{"compound": "gas-phase abstraction Ir(MeCp)(cod) + OH → Ir(cyclo[C(CH2)CHCHCHCH])(cod) + H2O", "system": "cod: 1,5-cyclooctadiene", "method": "ωB97X-D3(BJ)", "net atomic charge of Ir in the first product by Hirshfeld partitioning [e]": 0.20, "new O–H bond length in the second product [Å]": 0.96, "Mayer bond order of the second product's new oxygen–hydrogen bond": 1.00, "O Hirshfeld charge (product 2) [e]": -0.33}
{"compound": "m-Hf0.5Zr0.5O2 (space group P21/c) with substitutional La at 6.25% and Ti at 3.12% of cation sites plus charge-compensating vacancies at 1.56% of O sites", "system": "cell and ions relaxed to zero stress, single Zr15Hf14La2TiO63 SQS cell", "method": "r²SCAN", "remark": "not checked against measurements", "energy relative to the polar o-phase (Pca2_1) [meV per formula unit]": -32.8}
{"compound": "4H-SiC", "space_group": "P63mc", "system": "Pt on Si's site, on the hexagonal site of Si, net spin 2 μB at charge 0 and 3 μB at charge -1", "method": "HSE", "remark": "the spin is unsure; such values missed their lab check", "relaxation energy in charge state 0, from the equilibrium geometry of charge state -1 [eV]": 0.29, "Huang–Rhys factor in charge state 0, starting from the geometry of charge state -1": 4.2, "effective mode energy in charge state 0, one-dimensional 0/-1 configuration coordinate [meV]": 57, "relaxation energy in charge state -1, from the equilibrium geometry of charge state 0 [eV]": 0.31, "Huang–Rhys factor in charge state -1, starting from the geometry of charge state 0": 4.4, "effective mode energy in charge state -1, one-dimensional 0/-1 configuration coordinate [meV]": 60}
{"compound": "NH2N(a) → NH2(a) + N(a) on the Ru(10-15) facet", "method": "harmonic transition-state theory on rev-vdW-DF2", "remark": "this method missed its lab check on barriers", "base-10 logarithm of the forward reaction rate constant in s⁻¹ at 200 °C": 10.9, "base-10 logarithm of the forward reaction rate constant in s⁻¹ at 300 °C": 11.3, "base-10 logarithm of the forward reaction rate constant in s⁻¹ at 400 °C": 11.6, "log10 k_b (s⁻¹ per site, unit coverages) at 300 °C": -7.0}
{"compound": "pristine TiN (100) facet", "system": "C atom (bonded to N and 2 C; 4.2 Å above the adsorbate-free surface's top heavy atom) of intact adsorbed benzotriazole, θ = 0.86 nm⁻²", "method": "RPBE ΔSCF on r2SCAN+rVV10 geometries", "remark": "its lab check passed, but had no case like this; the hole is probably overscreened in this small cell; a charge-transfer final state, so the main line may lie higher", "C 1s core-electron binding energy (CEBE) from E_F on a scale anchored to one measured line [eV]": 286.38}
{"compound": "clean amorphous InGaZnO4", "system": "N atom (in C9H17N2Zr; bonded to 2 C and Zr, and to Zn of the surface; one of 2 alike) of reacted ZrCp(NMe2)3 (split into C9H17N2Zr (on O and Zn) and C2H6N (on Ga)), θ = 0.86 nm⁻²", "method": "PBEsol ΔSCF on r2SCAN+rVV10 geometries", "remark": "its lab check passed, but had no case like this; one small patch, and a learned potential made the glass; other products may be lower", "N 1s binding energy (referenced to the vacuum level of the adsorbate-free surface, calibrated to one measured line) [eV]": 404.69}
{"compound": "SiHCl3 adsorbate on non-crystalline SiO2 with an areal density of 4.1 Si-CH3 groups per nm²", "system": "undissociated, 0.69 molecules/nm²", "method": "r2SCAN+rVV10", "remark": "one small patch, and a learned potential made the glass", "minimum nonbonded Cl(ads)···O(surf) distance [Å]": 3.06, "largest change in Si-Cl bond length on adsorption [Å]": 0.009, "largest change in Si-H bond length on adsorption [Å]": 0.001}
{"compound": "free-standing (100) nanosheet of β-Ga2O3 (C2/m) containing 2 layers of cations", "system": "indices defined for lattice constants 12.2, 3.0, 5.8 Å, nothing adsorbed", "method": "r2SCAN+rVV10", "remark": "not checked against measurements", "mean cation q_Bader (cation layer 1 from the surface, two-face average) [e]": 1.93}